Relaxed structures from a DFT study of interstitial Ni at the P core of the Lomer edge dislocation in GaP (F-43m)

They can include metastable forms and reference structures, such as a clean host or a free molecule. Learned potentials proposed many of the starting structures, and made any amorphous part.

The defect in the dipole's cell (Ga280NiP280, charge -2), relaxed in r2SCAN:
561
Lattice="19.1433 -19.3605 -1.9294 19.1434 19.3605 1.9258 0 0 15.4207" pbc="T T T"
Ga 19.168 -17.297 -0.007
P 17.368 -15.863 -0.002
P 21.19 -15.918 0.001
Ga 19.66 -11.775 0.001
Ga 23.497 -11.806 0
Ga 15.907 -11.684 -0.002
Ga 12.147 -11.523 -0.001
P 25.494 -10.459 0
P 21.596 -10.39 0.001
P 10.209 -10.264 0.001
P 14.076 -10.27 0.001
P 17.819 -10.344 0.001
Ga 8.294 -6.422 0.001
Ga 12.118 -6.422 0.001
Ga 15.871 -6.318 0.001
Ga 19.594 -6.227 0
Ga 23.463 -6.205 0
Ga 27.399 -6.133 0
Ga 31.321 -6.141 -0.001
P 10.206 -5.167 0.001
P 6.459 -5.03 0.001
P 13.953 -5.03 0.001
P 17.654 -4.846 0
P 21.467 -4.833 0
P 25.358 -4.77 0
P 33.347 -4.781 -0.001
P 29.364 -4.702 0
Ga 29.884 -1.263 -0.003
Ga 8.995 -1.194 0.001
Ga 11.416 -1.195 0.001
Ga 5.325 -0.792 0.002
Ga 15.084 -0.794 0.001
Ga 1.467 -0.708 0.002
Ga 18.938 -0.716 0.001
Ga 22.823 -0.663 0
Ga 26.815 -0.569 0
Ga 35.833 -0.638 -0.001
Ni 32.054 -0.463 -0.001
P 31.675 -1.83 1.844
P 18.784 -18.648 1.922
Ga 21.398 -14.554 1.927
Ga 17.586 -14.515 1.921
P 23.408 -13.203 1.928
P 19.545 -13.14 1.929
P 15.834 -13.004 1.929
Ga 10.207 -8.974 1.928
Ga 14.067 -8.978 1.928
Ga 17.823 -9.005 1.928
Ga 21.603 -9 1.928
Ga 25.489 -9.026 1.93
P 8.273 -7.712 1.929
P 12.141 -7.712 1.929
P 15.945 -7.632 1.929
P 19.688 -7.597 1.928
P 23.532 -7.615 1.927
P 27.416 -7.572 1.931
Ga 10.206 -3.887 1.929
Ga 6.576 -3.721 1.929
Ga 13.835 -3.722 1.929
Ga 17.459 -3.488 1.927
Ga 21.276 -3.454 1.926
Ga 25.21 -3.363 1.93
Ga 33.478 -3.352 1.911
Ga 29.441 -3.187 1.907
P 8.451 -2.434 1.929
P 11.961 -2.434 1.929
P 4.92 -2.133 1.929
P 15.49 -2.132 1.928
P 19.273 -2.068 1.928
P 23.123 -2.033 1.924
P 35.568 -2.036 1.917
P 27.119 -1.941 1.943
Ga 7.859 1.83 1.929
Ga 12.551 1.83 1.929
Ga 3.886 2.013 1.929
Ga 16.524 2.011 1.928
Ga 20.384 2.059 1.928
Ga 24.168 2.12 1.92
Ga 34.54 2.083 1.859
Ga 31.007 2.536 1.9
Ga 27.703 2.565 1.918
P 10.208 2.982 1.929
P 5.994 3.329 1.929
P 14.421 3.327 1.929
P 18.368 3.439 1.929
P 22.185 3.495 1.929
P 32.952 3.747 1.928
P 25.757 3.768 1.93
P 29.362 4.104 1.928
Ga 8.271 7.416 1.929
Ga 12.146 7.416 1.929
Ga 16.062 7.553 1.929
Ga 19.899 7.587 1.928
Ga 23.649 7.684 1.927
Ga 27.413 7.841 1.926
P 10.208 8.879 1.929
P 14.066 8.899 1.929
P 17.963 8.968 1.929
P 21.737 9.019 1.928
P 25.482 9.092 1.927
Ga 23.684 13.045 1.927
Ga 19.959 13.137 1.928
Ga 16.098 13.153 1.928
P 18.089 14.528 1.928
P 21.9 14.514 1.928
P 33.346 -4.776 3.846
P 29.355 -4.661 3.844
Ga 35.852 -0.674 3.842
Ga 26.767 -0.584 3.848
Ga 31.932 -0.604 3.823
P 34.046 0.796 3.84
P 28.229 1.282 3.85
P 30.471 1.274 3.848
Ga 33.043 5.07 3.844
Ga 29.353 5.351 3.848
Ga 19.161 -17.308 3.851
P 17.363 -15.869 3.854
P 21.182 -15.923 3.854
Ga 19.658 -11.776 3.855
Ga 23.495 -11.808 3.856
Ga 15.906 -11.683 3.855
Ga 12.146 -11.521 3.854
P 25.492 -10.462 3.856
P 21.594 -10.391 3.856
P 10.208 -10.263 3.857
P 14.076 -10.269 3.857
P 17.818 -10.344 3.857
Ga 8.294 -6.421 3.857
Ga 12.118 -6.422 3.856
Ga 15.871 -6.317 3.856
Ga 19.593 -6.226 3.855
Ga 23.456 -6.211 3.856
Ga 27.393 -6.121 3.854
Ga 31.322 -6.123 3.856
P 10.206 -5.166 3.856
P 6.459 -5.03 3.857
P 13.954 -5.03 3.856
P 17.655 -4.846 3.855
P 21.467 -4.832 3.854
P 25.354 -4.776 3.853
Ga 8.994 -1.194 3.856
Ga 11.415 -1.194 3.857
Ga 5.32 -0.793 3.857
Ga 15.086 -0.794 3.856
Ga 1.46 -0.715 3.854
Ga 18.942 -0.717 3.856
Ga 22.829 -0.671 3.853
P 7.425 0.511 3.856
P 12.984 0.512 3.856
P 3.519 0.664 3.856
P 16.889 0.663 3.856
P 20.763 0.711 3.855
P 24.644 0.792 3.855
Ga 10.207 4.45 3.857
Ga 6.153 4.713 3.857
Ga 14.261 4.712 3.857
Ga 18.158 4.806 3.856
Ga 21.972 4.851 3.856
Ga 25.659 5.085 3.855
P 8.249 5.967 3.857
P 12.166 5.967 3.857
P 16.149 6.155 3.857
P 20.012 6.219 3.857
P 23.721 6.362 3.857
P 27.42 6.563 3.856
P 31.286 6.56 3.854
Ga 10.211 10.327 3.859
Ga 14.073 10.332 3.859
Ga 17.955 10.36 3.857
Ga 21.732 10.36 3.856
Ga 25.489 10.385 3.855
P 16.028 11.742 3.857
P 23.611 11.729 3.855
P 12.146 11.785 3.862
P 19.867 11.765 3.856
Ga 18.27 15.912 3.853
Ga 22.091 15.875 3.855
P 20.279 17.294 3.853
P 18.78 -18.651 5.783
Ga 21.394 -14.558 5.783
Ga 17.582 -14.516 5.783
P 23.405 -13.206 5.783
P 19.542 -13.142 5.783
P 15.832 -13.004 5.784
Ga 10.207 -8.973 5.784
Ga 14.067 -8.977 5.784
Ga 17.823 -9.004 5.784
Ga 21.601 -9.001 5.783
Ga 25.489 -9.027 5.783
P 8.273 -7.711 5.785
P 12.141 -7.711 5.784
P 15.946 -7.632 5.784
P 19.689 -7.596 5.783
P 23.531 -7.617 5.783
P 27.417 -7.569 5.781
Ga 10.205 -3.886 5.784
Ga 6.573 -3.72 5.784
Ga 13.836 -3.721 5.784
Ga 17.465 -3.488 5.783
Ga 21.289 -3.456 5.782
Ga 25.234 -3.377 5.78
Ga 33.464 -3.382 5.775
Ga 29.37 -3.239 5.775
P 8.449 -2.434 5.784
P 11.961 -2.434 5.784
P 4.915 -2.133 5.784
P 15.494 -2.133 5.783
P 19.283 -2.069 5.783
P 23.145 -2.036 5.781
P 35.548 -2.037 5.778
P 27.155 -1.933 5.78
P 31.545 -1.933 5.779
Ga 7.856 1.828 5.784
Ga 12.552 1.829 5.784
Ga 3.881 2.01 5.784
Ga 16.526 2.01 5.784
Ga 20.388 2.056 5.783
Ga 24.171 2.116 5.782
Ga 34.526 2.104 5.767
Ga 27.704 2.56 5.774
Ga 30.999 2.553 5.769
P 10.206 2.981 5.784
P 5.989 3.327 5.784
P 14.422 3.326 5.784
P 18.371 3.437 5.784
P 22.189 3.492 5.784
P 25.76 3.764 5.782
P 32.941 3.759 5.78
P 29.352 4.109 5.78
Ga 8.27 7.414 5.785
Ga 12.145 7.414 5.785
Ga 16.063 7.551 5.785
Ga 19.899 7.586 5.784
Ga 23.649 7.685 5.784
Ga 27.413 7.843 5.782
P 10.207 8.877 5.785
P 14.067 8.896 5.786
P 17.964 8.967 5.784
P 21.737 9.02 5.784
P 25.482 9.093 5.784
Ga 23.683 13.046 5.783
Ga 19.959 13.137 5.783
Ga 16.098 13.152 5.785
P 18.087 14.529 5.781
P 21.899 14.515 5.782
Ga 19.161 -17.308 7.715
P 17.363 -15.869 7.712
P 21.181 -15.923 7.711
Ga 19.657 -11.777 7.71
Ga 23.494 -11.809 7.71
Ga 15.906 -11.683 7.712
Ga 12.146 -11.521 7.713
P 25.492 -10.462 7.71
P 21.593 -10.392 7.709
P 10.208 -10.263 7.712
P 14.076 -10.269 7.711
P 17.818 -10.344 7.71
Ga 8.293 -6.421 7.712
Ga 12.118 -6.421 7.712
Ga 15.871 -6.317 7.711
Ga 19.594 -6.226 7.711
Ga 23.456 -6.211 7.71
Ga 27.386 -6.131 7.71
Ga 31.321 -6.133 7.71
P 10.206 -5.166 7.712
P 6.458 -5.029 7.712
P 13.954 -5.03 7.712
P 17.656 -4.845 7.711
P 21.469 -4.831 7.71
P 25.357 -4.775 7.71
P 33.344 -4.778 7.71
P 29.351 -4.665 7.71
Ga 8.993 -1.194 7.711
Ga 11.415 -1.194 7.712
Ga 5.317 -0.794 7.712
Ga 15.088 -0.794 7.711
Ga 1.457 -0.718 7.712
Ga 18.946 -0.718 7.711
Ga 22.836 -0.675 7.71
Ga 35.854 -0.679 7.709
Ga 26.791 -0.588 7.71
Ga 31.912 -0.596 7.71
P 7.423 0.51 7.712
P 12.985 0.511 7.711
P 3.515 0.663 7.712
P 16.892 0.662 7.711
P 20.769 0.71 7.71
P 24.656 0.783 7.71
P 34.039 0.785 7.709
P 28.231 1.288 7.71
P 30.472 1.286 7.71
Ga 10.206 4.449 7.712
Ga 6.15 4.711 7.712
Ga 14.261 4.711 7.711
Ga 18.16 4.804 7.711
Ga 21.973 4.851 7.711
Ga 25.662 5.082 7.71
Ga 33.038 5.074 7.71
Ga 29.352 5.349 7.71
P 8.247 5.965 7.712
P 12.166 5.965 7.712
P 16.15 6.153 7.712
P 20.013 6.218 7.711
P 23.723 6.359 7.71
P 27.421 6.563 7.71
P 31.283 6.562 7.71
Ga 10.209 10.326 7.712
Ga 14.071 10.333 7.712
Ga 17.956 10.358 7.712
Ga 21.731 10.361 7.711
Ga 25.489 10.386 7.71
P 16.028 11.74 7.712
P 23.61 11.73 7.71
P 12.142 11.789 7.71
P 19.866 11.765 7.711
Ga 18.26 15.906 7.708
Ga 22.085 15.875 7.71
P 20.268 17.292 7.709
P 18.784 -18.648 9.644
Ga 21.397 -14.555 9.638
Ga 17.585 -14.515 9.645
P 23.408 -13.205 9.637
P 19.545 -13.14 9.637
P 15.834 -13.004 9.638
Ga 10.207 -8.974 9.64
Ga 14.067 -8.978 9.639
Ga 17.823 -9.005 9.639
Ga 21.601 -9.002 9.637
Ga 25.489 -9.027 9.637
P 8.273 -7.711 9.639
P 12.141 -7.711 9.639
P 15.945 -7.632 9.638
P 19.688 -7.597 9.638
P 23.531 -7.618 9.637
P 27.417 -7.569 9.639
Ga 10.205 -3.886 9.639
Ga 6.573 -3.72 9.64
Ga 13.836 -3.721 9.639
Ga 17.465 -3.488 9.639
Ga 21.289 -3.456 9.639
Ga 25.234 -3.377 9.64
Ga 33.464 -3.382 9.644
Ga 29.37 -3.239 9.645
P 8.449 -2.434 9.639
P 11.961 -2.434 9.639
P 4.915 -2.133 9.64
P 15.494 -2.133 9.639
P 19.283 -2.069 9.639
P 23.145 -2.036 9.64
P 35.548 -2.037 9.64
P 27.155 -1.933 9.64
P 31.545 -1.933 9.64
Ga 7.855 1.828 9.639
Ga 12.552 1.829 9.639
Ga 3.881 2.009 9.64
Ga 16.526 2.01 9.638
Ga 20.388 2.056 9.638
Ga 24.171 2.116 9.639
Ga 27.704 2.56 9.645
P 10.206 2.98 9.639
P 5.989 3.327 9.639
P 14.422 3.325 9.639
P 18.371 3.437 9.638
P 22.189 3.492 9.637
P 25.76 3.764 9.638
P 32.941 3.759 9.639
P 29.352 4.109 9.64
Ga 8.27 7.413 9.639
Ga 12.145 7.413 9.639
Ga 16.063 7.551 9.639
Ga 19.9 7.585 9.638
Ga 23.649 7.685 9.637
Ga 27.413 7.843 9.638
P 10.207 8.877 9.639
P 14.066 8.897 9.639
P 17.964 8.965 9.639
P 21.737 9.019 9.637
P 25.482 9.093 9.637
Ga 23.682 13.047 9.638
Ga 16.101 13.148 9.639
Ga 19.958 13.137 9.639
P 18.084 14.529 9.639
P 21.897 14.516 9.638
Ga 34.526 2.104 9.65
Ga 30.999 2.552 9.651
Ga 19.168 -17.297 11.573
P 17.368 -15.863 11.568
P 21.19 -15.918 11.565
Ga 19.66 -11.775 11.565
Ga 23.496 -11.808 11.564
Ga 15.907 -11.685 11.568
Ga 12.147 -11.523 11.568
P 25.493 -10.462 11.564
P 21.595 -10.39 11.565
P 10.209 -10.264 11.567
P 14.076 -10.27 11.566
P 17.818 -10.344 11.566
Ga 8.294 -6.421 11.567
Ga 12.118 -6.422 11.567
Ga 15.871 -6.318 11.566
Ga 19.593 -6.227 11.565
Ga 23.456 -6.211 11.564
Ga 27.393 -6.121 11.566
Ga 31.322 -6.123 11.564
P 10.206 -5.167 11.567
P 6.459 -5.03 11.567
P 13.954 -5.03 11.566
P 17.655 -4.846 11.566
P 21.467 -4.832 11.567
P 25.353 -4.777 11.567
P 33.347 -4.776 11.573
P 29.355 -4.661 11.577
Ga 8.994 -1.194 11.567
Ga 11.415 -1.194 11.567
Ga 5.32 -0.794 11.568
Ga 15.086 -0.794 11.566
Ga 1.46 -0.715 11.57
Ga 18.942 -0.717 11.566
Ga 22.829 -0.671 11.568
Ga 35.853 -0.674 11.576
Ga 26.766 -0.584 11.572
Ga 31.934 -0.603 11.596
P 7.425 0.511 11.567
P 12.984 0.511 11.567
P 3.519 0.664 11.569
P 16.889 0.663 11.566
P 20.763 0.711 11.566
P 24.644 0.792 11.566
P 34.047 0.796 11.578
P 28.229 1.282 11.57
P 30.471 1.274 11.571
Ga 10.207 4.449 11.566
Ga 6.152 4.712 11.566
Ga 14.261 4.711 11.566
Ga 18.159 4.805 11.566
Ga 21.972 4.851 11.566
Ga 25.659 5.085 11.566
Ga 33.043 5.069 11.575
Ga 29.353 5.35 11.571
P 8.248 5.966 11.566
P 12.166 5.965 11.566
P 16.15 6.153 11.566
P 20.012 6.218 11.565
P 23.721 6.362 11.563
P 27.42 6.563 11.564
P 31.286 6.559 11.565
Ga 10.209 10.326 11.566
Ga 14.072 10.333 11.566
Ga 17.956 10.358 11.565
Ga 21.732 10.359 11.565
Ga 25.489 10.385 11.565
P 16.028 11.74 11.566
P 23.611 11.73 11.565
P 12.142 11.789 11.568
P 19.867 11.764 11.566
Ga 18.26 15.906 11.569
Ga 22.085 15.875 11.567
P 20.268 17.292 11.567
P 18.796 -18.643 13.494
Ga 21.4 -14.553 13.493
Ga 17.592 -14.511 13.493
P 23.41 -13.202 13.493
P 19.549 -13.137 13.493
P 15.833 -13.007 13.494
Ga 10.207 -8.975 13.494
Ga 14.067 -8.979 13.494
Ga 17.823 -9.006 13.494
Ga 21.603 -9 13.493
Ga 25.49 -9.026 13.49
P 8.273 -7.712 13.494
P 12.141 -7.712 13.494
P 15.946 -7.633 13.494
P 19.688 -7.597 13.493
P 23.532 -7.616 13.493
P 27.416 -7.572 13.489
Ga 10.206 -3.887 13.494
Ga 6.576 -3.721 13.495
Ga 13.835 -3.722 13.494
Ga 17.459 -3.488 13.494
Ga 21.276 -3.455 13.495
Ga 25.209 -3.363 13.49
Ga 33.479 -3.352 13.508
Ga 29.439 -3.187 13.514
P 8.451 -2.434 13.494
P 11.961 -2.434 13.494
P 4.92 -2.133 13.496
P 15.49 -2.132 13.494
P 19.273 -2.068 13.494
P 23.122 -2.033 13.497
P 35.569 -2.036 13.501
P 27.116 -1.94 13.476
Ga 7.859 1.83 13.494
Ga 12.551 1.83 13.494
Ga 3.886 2.012 13.496
Ga 16.524 2.011 13.493
Ga 20.385 2.059 13.493
Ga 24.168 2.12 13.501
Ga 31.007 2.535 13.52
Ga 27.703 2.565 13.502
P 10.208 2.982 13.494
P 5.994 3.329 13.495
P 14.421 3.327 13.494
P 18.368 3.439 13.494
P 22.186 3.494 13.493
P 32.952 3.747 13.492
P 25.757 3.768 13.49
P 29.363 4.104 13.492
Ga 8.271 7.414 13.494
Ga 12.146 7.414 13.493
Ga 16.063 7.551 13.493
Ga 19.899 7.586 13.493
Ga 23.649 7.684 13.493
Ga 27.413 7.841 13.494
P 10.208 8.877 13.493
P 14.067 8.896 13.492
P 17.964 8.967 13.494
P 21.738 9.019 13.493
P 25.482 9.092 13.493
Ga 23.683 13.046 13.493
Ga 19.959 13.136 13.493
Ga 16.098 13.152 13.493
P 18.087 14.528 13.496
P 21.899 14.515 13.494
P 31.677 -1.829 13.575
Ga 34.54 2.083 13.559
P 7.429 0.512 15.422
P 12.983 0.512 15.422
P 3.527 0.665 15.423
P 16.886 0.664 15.421
P 20.757 0.713 15.421
P 33.982 0.739 15.419
P 24.641 0.79 15.421
P 30.596 1.22 15.42
P 28.265 1.313 15.42
Ga 10.208 4.45 15.422
Ga 6.154 4.713 15.422
Ga 14.26 4.712 15.422
Ga 18.158 4.806 15.421
Ga 21.971 4.851 15.421
Ga 25.661 5.083 15.42
Ga 33.04 5.063 15.42
Ga 29.354 5.344 15.42
P 8.25 5.968 15.422
P 12.166 5.967 15.422
P 16.149 6.155 15.422
P 20.011 6.219 15.421
P 23.722 6.361 15.421
P 27.422 6.561 15.42
P 31.286 6.557 15.42
Ga 10.211 10.327 15.42
Ga 14.073 10.332 15.419
Ga 17.955 10.36 15.421
Ga 21.732 10.359 15.421
Ga 25.489 10.385 15.42
P 16.028 11.742 15.421
P 23.611 11.729 15.42
P 12.146 11.785 15.416
P 19.867 11.764 15.421
Ga 18.27 15.912 15.424
Ga 22.092 15.875 15.422
P 20.279 17.294 15.423
